First-principles data

Crystal	Space group	Theory	Relative energy E_rel (reference: Pmm2 ordering) [meV atom⁻¹]
BaSrTi2O6	I4mm	DFT (PBE)	6.578